DFT results

| crystal | space group | method | volume per atom [Å³/atom] |
|---|---|---|---|
| ordered Cd0.5Hg0.5Se0.5Te0.5 | P3m1, No. 156 | Stillinger-Weber (force field) | 30.9 |
| VFeCoAl | F-43m | DFT (LDA) | 11.0 |